HSE06 ΔSCF on r²SCAN+rVV10 geometries predicts that a surface Y atom (bonded to 5 O, and to O of the adsorbate; 1.5 Å below the adsorbate-free surface's top heavy atom) beside reacted HCOOH (split into CHO2 (on Y) and H (on O)) on hydroxylated bixbyite Y2O3(111) substrate with 3.1 × 10¹⁴ bridging OH groups/cm² (0.52 nm⁻² coverage) (remark: its lab check passed, but had no case like this; its calibration, in a metal, may not carry over; other products may be lower; less sure for a transition metal in a compound) has an Y 3d5/2 core ionization energy (relative to the vacuum level of the surface with no adsorbate, calibrated using one experimental peak) of 160.55 eV.